| formula | case | method | remark | result |
|---|---|---|---|---|
| a free-standing (010) film of 6 cation layers cut from polar orthorhombic (Pca21) HfO2 | polar axis c, at -3% biaxial strain, bare | LDA on r²SCAN+rVV10 geometries | not checked against measurements | specific surface energy (mean of both faces, relative to the equally strained crystal) 2.3 J/m^2; E − E_bulk(monoclinic P21/c, unstrained) 691.2 meV per cation; total energy of the uncleaved crystal at matching strain relative to that of undeformed monoclinic bulk (space group P21/c) 88.7 meV per cation; magnitude of the vacuum-level step across the film 0.00 eV |
| slab model of the orthorhombic Pca21 ZrO₂ (001) surface (free-standing, 3 cation layers) | polar axis c, with 1 × (F⁻ added on the positive face and O replaced by F on the negative face) per 27 Å² cell | r²SCAN on r²SCAN+rVV10 geometries | not checked against measurements | specific surface energy (mean of both faces, relative to the crystal and free HF and H2O at 0 K) 1.0 J/m^2; energy above the monoclinic bulk (space group P21/c), with HF and H₂O referenced to the free molecules at 0 K 596.9 meV per cation; ΔE_bulk of the parent phase relative to the m-phase (P21/c) 50.0 meV per cation; vacuum level offset ΔE_vac (positive polar face minus negative polar face) -1.38 eV |
| slab model of the orthorhombic Pca21 Hf₀.₅Zr₀.₅O₂ (011) surface (free-standing, 6 cation layers) | polar axis c, Hf and Zr in alternate planes, with 1 × (F⁻ added on the positive face and O replaced by F on the negative face) per 37 Å² cell | one-shot HSE06 on r²SCAN+rVV10 orbitals and geometries | not checked against measurements | specific surface energy (mean of both faces, relative to the crystal and free HF and H2O at 0 K) 0.9 J/m^2; energy above the monoclinic bulk (space group P21/c), with HF and H₂O referenced to the free molecules at 0 K 406.3 meV per cation; ΔE_bulk of the parent phase relative to the m-phase (P21/c) 66.1 meV per cation; reaction energy ΔEr of the bare film with HF, releasing H₂O, per pair of charges placed on the faces (negative if exothermic) -4.011 eV; change in ionization potential relative to the bare film (from the bulk VBM, averaged over both surfaces) 0.70 eV |